crystal	symmetry	system	theory	remark	final-state component of the Y 3d CLS (vs. Y_Al with q = 0) [eV]
wurtzite AlN	P63mc	C on N's site next to Y on Al's site, charge +3, atom: Y with 4 N at 2.15 to 2.95 Å and 1 C at 2.42 Å, part of the defect	r2SCAN ΔSCF	such values missed their lab check, which had only other elements	-0.16